First-principles data

Q: What does HISS give for V_O + N near the interface of a-HfO2 on a-SiO2 (z = 1.2 Å into amorphous HfO2, with z = 0 at interface 1) (remark: one site in one model; a metastable level in HSE06; includes a wider rearrangement of the stack; the same calculation in HSE06 missed its lab check)?
A: The thermodynamic transition level ε(+2/+1) relative to the valence band maximum of amorphous HfO2 is 3.09 eV and the thermodynamic transition level ε(+1/0) relative to the valence band maximum of amorphous HfO2 is 2.39 eV.